Computed values

germanium-doped o-Hf₀.₇₅Zr₀.₂₅O₂ (Pbcn), dopant content 6.25% of cation sites, zero pressure, one Hf₂₃Zr₇Ge₂O₆₄ SQS / r²SCAN+rVV10 / effective coordination of Ge atoms 5.9 / mean bond length around Ge 1.917 Å / effective coordination of Hf atoms 5.8 / mean bond length around Hf 2.079 Å / effective coordination of Zr atoms 5.8 / mean bond length around Zr 2.097 Å